Computed values

formula, space group, functional, result
NaCl-type dysprosium monosulfide, -, r2SCAN meta-GGA, "relative width of the superconducting gap distribution on the Fermi surface (r2SCAN functional) 59 %; ξ0 (clean limit, r2SCAN) 224 nm; London magnetic penetration depth of the defect-free crystal from r2SCAN 36 nm; λ⟨ω²⟩ (r2SCAN) 195 meV²; logarithmic average phonon frequency ω_log in r2SCAN 11.7 meV; pair-breaking current density in the absence of defects 34 MA/cm²"
Li₂ScTiB₆, #156, r2SCAN meta-GGA, "relative width of the superconducting gap distribution on the Fermi surface (r2SCAN functional) 381 %; ξ0 (clean limit, r2SCAN) 1509 nm; London magnetic penetration depth of the defect-free crystal from r2SCAN 68 nm; λ⟨ω²⟩ (r2SCAN) 1345 meV²; ωln 52.0 meV"
Zr2CO, C2/c, r2SCAN meta-GGA, "relative width of the superconducting gap distribution on the Fermi surface (r2SCAN functional) 63 %; ξ0 (clean limit, r2SCAN) 224 nm; London magnetic penetration depth of the defect-free crystal from r2SCAN 49 nm; λ⟨ω²⟩ (r2SCAN) 782 meV²; ωln 30.6 meV"
PmPt₂B₂C, #139, r2SCAN meta-GGA, "relative width of the superconducting gap distribution on the Fermi surface (r2SCAN functional) 111 %; ξ0 (clean limit, r2SCAN) 483 nm; London magnetic penetration depth of the defect-free crystal from r2SCAN 68 nm; λ⟨ω²⟩ (r2SCAN) 790 meV²; logarithmic average phonon frequency ω_log in r2SCAN 24.5 meV"